Calculations on N substituting for O at the head-to-tail 90° (101) domain wall in tetragonal PbTiO3 (one defect per 89 Å² of domain wall, in charge state -1, at reduced coordinates (0.5, 0, 0.5) of the nonpolar parent cell) with PBEsol on r2SCAN+rVV10 geometries (remark: not checked against measurements; a lower bound) yield a barrier to domain-wall motion in the defect-free reference, same wall area of 0.047 eV.